DFT results

Task: estimate the DD-r²SCAN result for Tc on Ga's site in zinc-blende GaAs in F-43m (in its lowest form at each charge).
Answer: relaxation volume (charge +1, Fermi level at the valence band top) 1.0 Å³, relaxation volume (charge +1, Fermi level at the conduction band bottom) 19.2 Å³, slope of the formation energy with tensile biaxial strain in the (001) plane (charge +1, Fermi level at the valence band top) -5 meV/% and slope of the formation energy with tensile strain under uniaxial stress along [110] (charge +1, Fermi level at the valence band top) -3 meV/%

Task: estimate the HSE06-D3(BJ)//r²SCAN+rVV10 result for the reaction Hf(PMe3)* + PMe3(g) → Hf(PMe3)2* at a top Hf atom (originally bonded to 6 F; already out on the surface, 6.3 Å from its lattice site) on fluorinated m-HfO2(-111) with 18.3 F/nm² (on a reconstructed surface, cell area 1.31 nm²) (remark: not checked against measurements; a state may be metastable; the surface has many rebuilt forms, and lower ones may exist; the surface is metastable, as it has a lower form).
Answer: reaction energy of the ligand's uptake -1.49 eV

Task: estimate the HSE06 hybrid DFT result for a Sc substitutional on Mg in MgO in Fm-3m, No. 225 (charge 0, spin 1/2, about D4h symmetry, nucleus: O with 5 Mg at 2.02 to 2.11 Å and 1 Sc at 2.21 Å, 2.21 Å from the atom with the most spin, mean of 4 alike).
Answer: isotropic ¹⁷O hyperfine coupling a 1.42 MHz, axial ¹⁷O hyperfine coupling b (A∥ = a + 2b) -4.36 MHz, quadrupole coupling eQVzz/h of ¹⁷O -0.75 MHz, field-gradient asymmetry η 0.22, net spin on the atom (in its Voronoi cell) 0.040 electrons and net p spin on the atom (in its PAW sphere) 0.010 electrons

Task: estimate the r²SCAN+rVV10 result for adsorbed XeF2 on clean In0.5Ga0.5As(110) (0.69 intact molecules per nm²) (remark: the alloy is an ordered stand-in; at best metastable, as a reacted form is lower in r2SCAN+rVV10).
Answer: shortest bond from adsorbate F to surface In 2.30 Å and largest change in Xe-F bond length on adsorption 0.110 Å